DFT results

- PdCuSn4 in Fmmm, neutral B interstitial, 24-atom cell: N12 electronic DOS in a window of about ±0.4 eV centered on the Fermi energy 0.418 states/eV per atom
- AlCo2Si2 in P-3m1, Pt dopant on a Co site, 1 out of 12: DFT-r2SCAN electronic DOS in a window of about ±0.4 eV centered on the Fermi energy 0.274 states/eV per atom
- LaAg2Si2 in I4/mmm: r2SCAN+SOC electronic DOS in a window of about ±0.4 eV centered on the Fermi energy 0.256 states/eV per atom
- Ge3Si6C in Imm2: r2SCAN+D3(BJ)-ATM electronic DOS in a window of about ±0.4 eV centered on the Fermi energy 0.051 states/eV per atom
- PdSe2 in Pa-3, Ti substituting for Pd, 1 in 8: DFT (LDA) electronic DOS in a window of about ±0.4 eV centered on the Fermi energy 0.626 states/eV per atom
- α-SnO in P4/nmm, Ag dopant on a Sn site, 1 out of 16: DFT (LDA) electronic DOS in a window of about ±0.4 eV centered on the Fermi energy 0.105 states/eV per atom
- SnGa2La5 in I4/mcm: SG4 electronic DOS in a window of about ±0.4 eV centered on the Fermi energy 1.192 states/eV per atom
- GaAgPdPt in P4mm, neutral antisite Ag on the Pt sublattice, calculated in a cell of 32 atoms: DFT-PBEsol electronic DOS in a window of about ±0.4 eV centered on the Fermi energy 0.274 states/eV per atom